Mg4Hg2O3 (space group P-3m1); r2SCAN meta-GGA; formation energy: -1.90 eV/atom
trigonal Ta2CAs2 (space group P-3m1); r2SCAN meta-GGA; formation energy: -0.40 eV/atom
monoclinic MgMnMo2O8 (space group C2/m); r2SCAN+U; formation energy: -2.22 eV/atom
monoclinic Cs3CuMgSF4 (space group P2_1/m); r2SCAN meta-GGA; formation energy: -2.54 eV/atom
Hg3Sc7N6 (space group P-3m1); r2SCAN meta-GGA; formation energy: -1.69 eV/atom
trigonal Sr2Mg4SbAs3 (space group P-3m1); r2SCAN+rVV10; formation energy: -1.08 eV/atom
tetragonal SrAcMgAsO6 (space group P4/nmm); r2SCAN meta-GGA; formation energy: -2.82 eV/atom
monoclinic Ti2W3N5 (space group Cm); r2SCAN meta-GGA; formation energy: -1.01 eV/atom
Bi2(SeO4)3 (space group R-3); r2SCAN meta-GGA; formation energy: -0.88 eV/atom
tetragonal LiCdAlP2 (space group P-4m2); r2SCAN meta-GGA; formation energy: -0.54 eV/atom
Ba7Ta6O21 (space group P63mc); r2SCAN meta-GGA; formation energy: -3.25 eV/atom
orthorhombic Th2Co2In (space group Immm); r2SCAN meta-GGA; formation energy: -0.20 eV/atom